DFT results

Q: What does MS0 give for a (100)-oriented Ge$_{11}$C surface (C2, monoclinic) (12.2 Å film)?
A: The work function φ is 4.44 eV.

Task: estimate the HSE06 result for a (100)-oriented V$_9$Ir surface (C2/m, monoclinic) (18.0 Å film).
Answer: work function φ 3.79 eV